First-principles data

- α-cristobalite SiO2(101) surface with 4.9 single silanol groups per nm², adsorbed product of the step O-Ta(NMe2)4* + NH3 → O-Ta(NH2)(NMe2)3* + HNMe2 (earlier: Ta(NMe2)5 binds at O-H and loses NMe2 as HNMe2), coverage 0.61 per nm²: r2SCAN on r2SCAN+rVV10 geometries (remark: the product may have lower forms) change in the vacuum energy level from the adsorbate-free to the adsorbate-covered surface -0.94 eV
- AlN(10-10), with one OH on each top Al and one H on each top N, reacted Hf(NMe2)4 (split into C6H18HfN3 (on O) and C2H7N (with H from the slab, with no bond to the surface)), coverage 1.08 per nm²: r2SCAN on r2SCAN+rVV10 geometries (remark: the surface is metastable, as it has a lower form; other products may be lower) change in the vacuum energy level from the adsorbate-free to the adsorbate-covered surface 0.11 eV
- pristine monoclinic HfO2(001), intact adsorbed SF6, coverage 0.95 per nm²: r2SCAN on r2SCAN+rVV10 geometries (remark: the surface is metastable, as it has a lower form) change in the vacuum energy level from the adsorbate-free to the adsorbate-covered surface -0.59 eV
- (111) facet of In2O3 in the bixbyite structure, hydroxylated to 3.4 bridging OH per nm², intact adsorbed HCOOH, coverage 0.56 per nm²: r2SCAN on r2SCAN+rVV10 geometries (remark: at best metastable, as a reacted form is lower) change in the vacuum energy level from the adsorbate-free to the adsorbate-covered surface 0.28 eV
- hydroxylated hexagonal La2O3(0001), with 10.0 OH per nm², reacted SiH2Cl2 (split into SiH2 (on O) and 2 × Cl (on La)), coverage 0.83 per nm²: r2SCAN on r2SCAN+rVV10 geometries (remark: one of several forms of this termination; the surface is metastable, as it has a lower form; other products may be lower) change in the vacuum energy level from the adsorbate-free to the adsorbate-covered surface 1.29 eV
- wurtzite ZnO(10-10) fluorinated to 11.9 F/nm², intact adsorbed acetic acid, coverage 0.75 per nm²: r2SCAN on r2SCAN+rVV10 geometries (remark: the surface is metastable, as it has a lower form) change in the vacuum energy level from the adsorbate-free to the adsorbate-covered surface -0.57 eV
- bare monoclinic ZrO2(-111), intact adsorbed MgCp2, coverage 0.75 per nm²: r2SCAN on r2SCAN+rVV10 geometries (remark: partly dissociated, with a bond stretched by over 18%) change in the vacuum energy level from the adsorbate-free to the adsorbate-covered surface -0.11 eV
- hydroxyl-covered (0001) face of alpha-Al2O3 bearing 15.3 bridged OH groups per square nanometre, intact adsorbed NbCl5, coverage 0.73 per nm²: r2SCAN on r2SCAN+rVV10 geometries (remark: a bond of the surface opens) change in the vacuum energy level from the adsorbate-free to the adsorbate-covered surface 1.51 eV
- β-Si3N4(0001) with 6.0 NH2 and 6.0 NH per nm², intact adsorbed tBuCOOH, coverage 0.67 per nm²: r2SCAN on r2SCAN+rVV10 geometries change in the vacuum energy level from the adsorbate-free to the adsorbate-covered surface 0.41 eV
- Si0.5Ge0.5(100)-2×1 with 1 ML of Cl (one on every dimer atom), reacted ClF3 (split into Cl (on Si) and 3 × F (on Si)), coverage 0.82 per nm²: r2SCAN on r2SCAN+rVV10 geometries (remark: one random arrangement of the alloy; other products may be lower) change in the vacuum energy level from the adsorbate-free to the adsorbate-covered surface -0.11 eV
- Si(100)-(2×1):H,OH with one of each on every dimer and all OH along the same edge of the row, intact adsorbed SiF2, coverage 0.85 per nm²: r2SCAN on r2SCAN+rVV10 geometries (remark: the surface is metastable, as it has a lower form; at best metastable, as a reacted form is lower) change in the vacuum energy level from the adsorbate-free to the adsorbate-covered surface 0.49 eV
- bare GaN(10-10), reacted AlEt3 (split into C2H5Al (on Ga and N) and 2 × C2H5 (on Ga)), coverage 1.01 per nm²: r2SCAN on r2SCAN+rVV10 geometries (remark: other products may be lower) change in the vacuum energy level from the adsorbate-free to the adsorbate-covered surface -0.54 eV